1. tetragonal Ba₂ZrHfO₆ (space group P4/mmm): HSEsol calculated band gap 4.70 eV
2. orthorhombic Ta₂WMoP₄ (space group Pmm2): r2SCAN+rVV10 density of states within about 0.2 eV of the Fermi level 0.425 states/eV per atom
3. Sn2GeSi (space group P-4m2), -0.5% biaxial strain in the (001) plane: GFN1-xTB (tight binding) lowest optical phonon at the zone centre (negative if imaginary) 18.23 cm⁻¹
4. orthorhombic GeHfO₃ (space group Amm2), under 9 GPa pressure: PBE calculated band gap 2.46 eV